Simulation summary

amorphous Hf43Si29Al28 oxynitride with 44% N | r2SCAN with HSE06's shift (remark: a learned potential made the glass) | computed Tauc gap: 3.98 eV | RI at 633 nm: 2.111
amorphous Si$_{23.3}$K$_{12}$Ba$_{2.4}$Ge$_{2.4}$O$_{59.8}$ | r2SCAN with HSE06's shift (remark: a learned potential made the glass) | computed Tauc gap: 5.79 eV | RI at 633 nm: 1.524
amorphous B58Na18Si18Zn6 oxide | r2SCAN with HSE06's shift (remark: a learned potential made the glass) | computed Tauc gap: 6.32 eV | RI at 633 nm: 1.517
amorphous Ge33Si17Te50 | r2SCAN with HSE06's shift (remark: a learned potential made the glass; this method failed a lab check: Tauc gap, between like materials) | computed Tauc gap: 0.671 eV